Computed values

Task: estimate the HSE06 result for InAl3AsPSb2 (space group I212121).
Answer: calculated band gap 1.65 eV

Task: estimate the HSE06 result for Cu3AsS4 (space group P-43m) (+1% uniaxial strain along [001]).
Answer: calculated band gap 0.00 eV
In experiments on unstrained Cu3AsS4 (phase not stated), the band gap is 1.24 eV (298 K).